When NiAg2Cu2Ir2 [P1, no. 1] (Cm-type order, 46% pairs of dissimilar atoms) is calculated with DFT (PBEsol), the volume per atom is 14 Å³/atom.
We ran HSE06+D3 on C3H5N9 [P-1, no. 2] (at p = 3 GPa) and found that its computed direct gap E_g,dir is 4.470 eV.